- HF + Si(NH₂)₃(SiH₃) reaction yielding SiF(NH₂)₃ + SiH₄ in water, pure water as a continuum only, non-dissociated solutes at 1 mol/L: DLPNO-CCSD(T)/CBS//B3LYP-D4 plus ωB97M-V/SMD solvation (remark: checked against only a few measurements; the continuum hydrates HF too weakly) ΔrG(25 °C) -167.4 kJ/mol
- Si(NH₂)₃(NHSiH₃) + H₂O₂ reaction yielding SiH₃(NH₂) + Si(NH₂)₃(OOH) in water, pure water as a continuum only, non-dissociated solutes at 1 mol/L: r2SCAN-D4/SMD//B3LYP-D4 (remark: checked against only a few measurements) ΔrG(25 °C) -31.1 kJ/mol
- H₂O₂ + SiH₂(GeH₃)₂ reaction yielding SiH₂(OOH)(GeH₃) + GeH₄ in water, pure water as a continuum only, non-dissociated solutes at 1 mol/L: ωB97M-V/SMD//B3LYP-D4 (remark: checked against only a few measurements) ΔrG(25 °C) -43.4 kJ/mol, electronic energy difference ΔEel (products minus reactants) -37.9 kJ/mol
- HF + Ge(OH)₃(SnH₃) reaction yielding GeF(OH)₃ + SnH₄ in water, pure water as a continuum only, non-dissociated solutes at 1 mol/L: LC-ωPBE-D3(BJ)/SMD//B3LYP-D4 (remark: checked against only a few measurements; the continuum hydrates HF too weakly) ΔrG(25 °C) -19.7 kJ/mol
- H₂O + GaCl₂(PH₂)(H₂O) reaction yielding PH₃ + GaCl₂(OH)(H₂O) in water, pure water as a continuum only, non-dissociated solutes at 1 mol/L: PBE0-D3(BJ)/SMD//B3LYP-D4 (remark: checked against only a few measurements) ΔrG(25 °C) -0.9 kJ/mol
- HF + SiHF₃ reaction yielding SiF₄ + H₂ in water, pure water as a continuum only, non-dissociated solutes at 1 mol/L: DLPNO-CCSD(T)/CBS//B3LYP-D4 plus ωB97M-V/SMD solvation (remark: checked against only a few measurements; the continuum hydrates HF too weakly) ΔrG(25 °C) -99.8 kJ/mol
- CH₃C(O)OOH + Ge(SiH₃)₃(SiH₂OH) reaction yielding CH₃COOH + Ge(SiH₃)₃(OSiH₂OH) in water, pure water as a continuum only, non-dissociated solutes at 1 mol/L: r2SCAN-D4/SMD//B3LYP-D4 (remark: checked against only a few measurements) ΔrG(25 °C) -416.7 kJ/mol
- reaction of W(O)₂(OH)(OW(O)₂(OH)) with CH₃COOH in water to give W(O)₂(OH)(OC(O)(CH₃)) and W(O)₂(OH)₂, pure water as a continuum only, non-dissociated solutes at 1 mol/L: r2SCAN-D4/SMD//B3LYP-D4 (remark: checked against only a few measurements) ΔrG(25 °C) 33.4 kJ/mol